Computed values

cristobalite-like GeSe2 (space group I-42d), interstitial Li by r2SCAN+rVV10 (remark: this charge state isn't settled) → Li–Se nearest-neighbour bond length for charge -1 2.55 Å